[ωB97M-V//PBE0-D3(BJ)] the gas-phase reaction In(C5Me5) → In + C5Me5 (remark: not checked against measurements; spin-orbit coupling is treated only roughly): bond dissociation enthalpy, ΔH_298 = 272.1 kJ/mol, Gibbs energy change on reaction at 298 K and 1 bar = 225 kJ/mol, Gibbs energy change on reaction at 500 K and 1 bar = 193 kJ/mol, Gibbs energy change on reaction at 700 K and 1 bar = 161 kJ/mol
[ωB97M-V//PBE0-D3(BJ)] gas-phase reaction Ru(CO)4(SMe2) → Ru(CO)3(SMe2) + CO (remark: this method missed its lab check): bond dissociation enthalpy, ΔH_298 = 113.0 kJ/mol, Gibbs energy change on reaction at 298 K and 1 bar = 68 kJ/mol, Gibbs energy change on reaction at 500 K and 1 bar = 36 kJ/mol, Gibbs energy change on reaction at 700 K and 1 bar = 4 kJ/mol
[CCSD(T)//PBE0-D3(BJ)] gas-phase reaction AlMe2(OEt) → AlMe(OEt) + Me (remark: not checked against measurements): bond dissociation enthalpy, ΔH_298 = 344.3 kJ/mol
[r2SCAN-D4//PBE0-D3(BJ)] gas-phase reaction ZrCp(OEt)3 → ZrCp(OEt)2 + OEt (remark: not checked against measurements): bond dissociation enthalpy, ΔH_298 = 423.4 kJ/mol
[CCSD(T)//PBE0-D3(BJ)] gas-phase reaction In(iPr-amd) → In + iPr-amd, iPr-amd: N,N'-diisopropylacetamidinato (remark: not checked against measurements; spin-orbit coupling is treated only roughly): bond dissociation enthalpy, ΔH_298 = 321.3 kJ/mol
[ωB97M(2)//PBE0-D3(BJ)] gas-phase reaction InH2(OiPr) → InH2 + OiPr (remark: not checked against measurements): bond dissociation enthalpy, ΔH_298 = 341.8 kJ/mol
[ωB97M-V//PBE0-D3(BJ)] the gas-phase reaction Y(hmds)3 → Y(hmds)2 + hmds, hmds: bis(trimethylsilyl)amido (remark: not checked against measurements; the functionals disagree widely): bond dissociation enthalpy, ΔH_298 = 514.7 kJ/mol, Gibbs energy change on reaction at 298 K and 1 bar = 438 kJ/mol, Gibbs energy change on reaction at 500 K and 1 bar = 385 kJ/mol, Gibbs energy change on reaction at 700 K and 1 bar = 333 kJ/mol
[PBE0-D3(BJ)] gas-phase reaction PbMe2 → PbMe + Me (remark: spin-orbit coupling is treated only roughly): bond dissociation enthalpy, ΔH_298 = 175.8 kJ/mol, ΔS of reaction at T = 298 K and p = 1 bar = 132 J/(mol K)
[r2SCAN-D4//PBE0-D3(BJ)] the gas-phase reaction BH3(AsH3) → BH3 + AsH3 (remark: this method missed its lab check): bond dissociation enthalpy, ΔH_298 = 78.2 kJ/mol
[CCSD(T)//PBE0-D3(BJ)] the gas-phase reaction TiCl3(Me-amd) → TiCl2(Me-amd) + Cl, Me-amd: N,N'-dimethylacetamidinato: bond dissociation enthalpy, ΔH_298 = 327.4 kJ/mol
[PBE0-D3(BJ)] the gas-phase reaction Cd(NEt2)2 → Cd(NEt2) + NEt2 (remark: not checked against measurements): bond dissociation enthalpy, ΔH_298 = 214.2 kJ/mol, ΔS of reaction at T = 298 K and p = 1 bar = 190 J/(mol K)
[ωB97M(2)//PBE0-D3(BJ)] gas-phase reaction MnCp(CO)2(NCMe) → MnCp(CO)2 + MeCN, NCMe: acetonitrile (remark: this method missed its lab check; far from the other functionals; a ground state's spin is unsure): bond dissociation enthalpy, ΔH_298 = 206.0 kJ/mol
[ωB97M-V//PBE0-D3(BJ)] gas-phase reaction SiEt → Si + Et: bond dissociation enthalpy, ΔH_298 = 279.1 kJ/mol, Gibbs energy change on reaction at 298 K and 1 bar = 239 kJ/mol, Gibbs energy change on reaction at 500 K and 1 bar = 212 kJ/mol, Gibbs energy change on reaction at 700 K and 1 bar = 185 kJ/mol
[r2SCAN-D4//PBE0-D3(BJ)] gas-phase reaction ScCl2(OH) → ScCl2 + OH (remark: not checked against measurements): bond dissociation enthalpy, ΔH_298 = 527.2 kJ/mol
[PBE0-D3(BJ)] the gas-phase reaction TaF4(NMe2) → TaF4 + NMe2 (remark: not checked against measurements): bond dissociation enthalpy, ΔH_298 = 343.3 kJ/mol, ΔS of reaction at T = 298 K and p = 1 bar = 185 J/(mol K)
[CCSD(T)//PBE0-D3(BJ)] gas-phase reaction TeMePh → TeMe + Ph (remark: not checked against measurements; spin-orbit coupling is treated only roughly): bond dissociation enthalpy, ΔH_298 = 266.9 kJ/mol
[PBE0-D3(BJ)] gas-phase reaction MnH(CO)5 → MnH(CO)4 + CO (remark: this method missed its lab check): bond dissociation enthalpy, ΔH_298 = 190.0 kJ/mol, ΔS of reaction at T = 298 K and p = 1 bar = 170 J/(mol K)
[PBE0-D3(BJ)] the gas-phase reaction SiCl2(OH2) → SiCl2 + H2O (remark: not checked against measurements): bond dissociation enthalpy, ΔH_298 = 50.5 kJ/mol, ΔS of reaction at T = 298 K and p = 1 bar = 132 J/(mol K)
[r2SCAN-D4//PBE0-D3(BJ)] gas-phase reaction Bi(CF3)3 → Bi(CF3)2 + CF3 (remark: not checked against measurements): bond dissociation enthalpy, ΔH_298 = 183.3 kJ/mol
[ωB97M(2)//PBE0-D3(BJ)] the gas-phase reaction AuMe3(PF3) → AuMe3 + PF3 (remark: this method missed its lab check): bond dissociation enthalpy, ΔH_298 = 114.2 kJ/mol
[ωB97M(2)//PBE0-D3(BJ)] the gas-phase reaction Fe(C6H6)(dmbd) → Fe(C6H6) + dmbd, dmbd: 2,3-dimethylbutadiene (remark: not checked against measurements; the functionals disagree widely; far from the other functionals): bond dissociation enthalpy, ΔH_298 = 417.3 kJ/mol
[r2SCAN-D4//PBE0-D3(BJ)] gas-phase reaction Ru(CO)4(PEt3) → Ru(CO)3(PEt3) + CO (remark: this method missed its lab check): bond dissociation enthalpy, ΔH_298 = 160.3 kJ/mol
[r2SCAN-D4//PBE0-D3(BJ)] gas-phase reaction SiH2(NCMe) → SiH2 + MeCN, NCMe: acetonitrile (remark: not checked against measurements): bond dissociation enthalpy, ΔH_298 = 116.5 kJ/mol
[r2SCAN-D4//PBE0-D3(BJ)] gas-phase reaction Ti(iBu)4 → Ti(iBu)3 + iBu: bond dissociation enthalpy, ΔH_298 = 248.3 kJ/mol
[CCSD(T)//PBE0-D3(BJ)] gas-phase reaction GaCl3(NMe3) → GaCl3 + NMe3: bond dissociation enthalpy, ΔH_298 = 167.6 kJ/mol
[CCSD(T)//PBE0-D3(BJ)] gas-phase reaction GaMe2(SiMe3) → GaMe2 + SiMe3 (remark: not checked against measurements): bond dissociation enthalpy, ΔH_298 = 289.7 kJ/mol
[r2SCAN-D4//PBE0-D3(BJ)] gas-phase reaction SiMe3(OiPr) → SiMe2(OiPr) + Me: bond dissociation enthalpy, ΔH_298 = 359.6 kJ/mol
[ωB97M(2)//PBE0-D3(BJ)] gas-phase reaction TaF(OH)4 → Ta(OH)4 + F: bond dissociation enthalpy, ΔH_298 = 599.8 kJ/mol
[ωB97M-V//PBE0-D3(BJ)] gas-phase reaction GaMe3(NHMe2) → GaMe3 + HNMe2 (remark: this method missed its lab check): bond dissociation enthalpy, ΔH_298 = 84.5 kJ/mol, Gibbs energy change on reaction at 298 K and 1 bar = 34 kJ/mol, Gibbs energy change on reaction at 500 K and 1 bar = 1 kJ/mol, Gibbs energy change on reaction at 700 K and 1 bar = -31 kJ/mol
[ωB97M(2)//PBE0-D3(BJ)] the gas-phase reaction Li(allyl) → Li + allyl (remark: not checked against measurements): bond dissociation enthalpy, ΔH_298 = 210.9 kJ/mol
[CCSD(T)//PBE0-D3(BJ)] the gas-phase reaction NbCl5(CO) → NbCl5 + CO (remark: not checked against measurements): bond dissociation enthalpy, ΔH_298 = 29.6 kJ/mol
[CCSD(T)//PBE0-D3(BJ)] gas-phase reaction AlF3(NMe3) → AlF3 + NMe3: bond dissociation enthalpy, ΔH_298 = 191.2 kJ/mol